Calculated properties

With transition-state theory on HSE06-D3(BJ)//r2SCAN+rVV10, we obtain for the etch step FNO(g) → F (held as an anion, near the surface but with no covalent bond to it) + NO (near the surface, with no covalent bond to it), with none of the surface's bonds parted, where the NO is held as a cation (the first reaction of FNO near the Si-Si back bond of (*Si)2(*SiCl)SiCl) on Si(100)(2×1) with two Cl atoms per dimer (one on each Si) (1.18 nm² slab model) (remark: r2SCAN+rVV10 missed its lab check on barriers; a lower path may exist; another bond may react more easily; the saddle may be that of another motion) a log10 of the reaction rate per free site in s⁻¹ from the gas phase at 1 Torr and 25 °C of -0.5, a log10 of the reaction rate per free site in s⁻¹ from the gas phase at 1 Torr and 250 °C of 0.5 and a log10 of the reaction rate per free site in s⁻¹ from the gas phase at 1 Torr and 600 °C of 1.2.
With transition-state theory on RPBE//r2SCAN+rVV10, we obtain for the etch step (*O)SiF3 + H2O(g) → *OH + SiF3(OH)(g) (H2O breaking the last Si-O back bond; once the site has reacted with 2 HF) on amorphous SiO₂ with a surface concentration of 1.4 free –OH sites/nm² (scission of the 1.59 Å bond at the Si with starting bonds Si-F 1.56, 1.57, 1.58 Å and Si-O 1.59 Å, in-plane cell area 1.45 nm²) (remark: r2SCAN+rVV10 missed its lab check on barriers; a higher saddle may lie on the way; one patch of a glass that a learned potential made; one site of one small amorphous model; the surface is metastable, as it has a lower form) a log10 of the reaction rate per free site in s⁻¹ from the gas phase at 1 Torr and 25 °C of -17.7, a log10 of the reaction rate per free site in s⁻¹ from the gas phase at 1 Torr and 250 °C of -9.5 and a log10 of the reaction rate per free site in s⁻¹ from the gas phase at 1 Torr and 600 °C of -5.0.